Calculated properties

According to ωB97M-V//r2SCAN+rVV10, the etch step (*O)2SiF2 + HCOOH(g) → (*O)SiF2(OCHO) + *OH (HCOOH breaking the Si-O back bond) on α-quartz SiO2(0001) with 9.7 geminal silanols per nm² (1.44 nm² cell) (remark: not checked against measurements) has an energy of adsorption before the reaction step (negative if bound) of -0.69 eV, a reaction energy relative to the separated reactants of 0.63 eV and a product energy relative to the isolated reactants, at the most favourable site found of 0.10 eV.